r²SCAN run on amorphous InGaZnO4 with a low mass density of 5.24 g cm⁻³, O atom (bonded to 4 In; 2.94 Å from the defect) at an O vacancy holding one H (charge +1; as H on metal; the missing O was bonded to 1 In and 2 Zn; nearest metals Zn at 1.8 Å, In at 2.2 Å, Zn at 2.9 Å, Ga at 3.1 Å and Ga at 3.2 Å) (remark: such values missed their lab check; a learned potential made the glass) finished: ¹⁷O quadrupolar coupling constant C_Q = 2.29 MHz, electric field gradient asymmetry parameter = 0.56